PBEsol gives PdTa5 [P-1] a bulk modulus of 215 GPa.